When a near-interfacial V_O center in the SiO2 (amorphous)/β-Ga2O3(-201) stack (1.7 Å from interface 1 on the β-Ga2O3 side, 3-fold Ga-coordinated site) is calculated with HSE06 (remark: one site in one model; shallow levels aren't counted; a nearby site is lower; a lower state of another sort isn't counted), the ground-state charge q at the p-type limit (E_F = VBM) of β-Ga2O3 is 2 e and the stable defect charge with Fermi energy at the conduction band bottom of β-Ga2O3 is 0.00 e.